Crystal & Space group & Case & Method & Result \\
\hline
Fr2KInCl6 & Fm-3m & - & r²SCAN & median energy of the optical transitions 10.44 eV \\
Li$_3$N & Pm-3m, No. 221 & - & B1WC & median energy of the optical transitions 4.406 eV \\
Li$_4$BaSb$_2$ & R-3m, No. 166 & - & TASK & median energy of the optical transitions 4.828 eV \\
Sc6TeO12 & R-3 & at 8 GPa & PBEsol & median energy of the optical transitions 8.213 eV \\
PtHfSr$_2$O$_6$ & Fm-3m, No. 225 & - & mBJ & median energy of the optical transitions 8.184 eV \\
AlLuB$_2$O$_6$ & R-3, No. 148 & (0001) in-plane biaxial strain of +2.4% & TASK & median energy of the optical transitions 13.97 eV \\
BiZnMgSbN$_4$ & Pc, No. 7 & (001) in-plane biaxial strain of +2%, no out-of-plane cell relaxation & PBEsol & median energy of the optical transitions 3.988 eV; energy relative to the unstrained cell 8.126 meV/atom; mean in-plane stress, positive in tension 4.429 GPa \\
Li$_2$SiSe$_3$ & Cmc2$_1$, No. 36 & - & PBEsol & median energy of the optical transitions 5.711 eV \\
Pb5GeO8 & P-1 & on the lattice of SnPb5O8 & LAK & median energy of the optical transitions 5.509 eV \\
SiO$_2$ & P6$_3$22, No. 182 & [11-20] axis strained uniaxially by -1.6% & r²SCAN & median energy of the optical transitions 14.37 eV \\
YNaSSe & R3m, No. 160 & +1.5% [0001]/[1-100] shear strain & HSE06+BSE & median energy of the optical transitions 5.649 eV \\
spinel Ga$_2$ZnO$_4$ & Fd-3m, No. 227 & - & r²SCAN & median energy of the optical transitions 10.53 eV \\
PbS & Cmcm, No. 63 & P = 8 GPa & LDA & median energy of the optical transitions 2.830 eV \\
CdLi$_2$SiSe$_4$ & Pmn2$_1$, No. 31 & - & PBEsol & median energy of the optical transitions 5.500 eV \\
chalcopyrite AgAlSe2 & I-42d & -1.6% uniaxial strain along [110] & PBEsol & median energy of the optical transitions 4.917 eV; energy relative to the unstrained cell 1.085 meV/atom; uniaxial stress, positive in tension -0.887 GPa \\
CuScS$_2$O$_8$ & C2/m, No. 12 & - & TPSS & median energy of the optical transitions 10.21 eV \\